DFT results

Formula  Case  Theory  Remark  Result
bare (10-10) face of AlN  C atom (in C3H7O; bonded to 3 H and C; C-C 1.54 Å) of reacted iPrOH (split into C3H7O (on Al) and H (on N)), surface concentration Γ = 1.08 nm⁻²  HSE06 ΔSCF on r2SCAN+rVV10 geometries  not checked against measurements; other products may be lower  core-level C 1s binding-energy shift (relative to C bonded to 3 H and C in gaseous iPrOH, a mean over 2 such atoms) -1.04 eV
Ir(111) surface with a 1/4 ML (2×2) oxygen overlayer in fcc hollow sites  N atom (bonded to 2 H and C, and to Ir of the surface; donating 2 H bonds to O) of intact adsorbed tBuNH2, surface concentration Γ = 0.98 nm⁻²  PBEsol ΔSCF on r2SCAN+rVV10 geometries  its lab check passed, but had no case like this  core-level N 1s binding energy (from the Fermi level, calibrated to one measured line) 399.33 eV